rVV10 run on Pt₄SSe₆Te in P3m1 finished: average DOS within approximately ±0.4 eV of the Fermi level = 0.323 states/eV per atom, arithmetic mean of the Voigt and Reuss shear moduli = 30.19 GPa, Young's modulus (Voigt–Reuss–Hill average) = 76.29 GPa, C11 = 155.5 GPa, C12 = 52.86 GPa, C13 = 35.32 GPa
r²SCAN run on Na3PS4 in Pmn21 finished: effective mass of electrons = 1.25 m_e
r²SCAN run on Mn₄TaTi in F-43m (remark: doubtful) finished: enthalpy of formation = -0.1 eV/atom
TASK run on BaO₈S₂Zn in P-3 finished: hole effective mass (harmonic mean over directions) = 1.847 m_e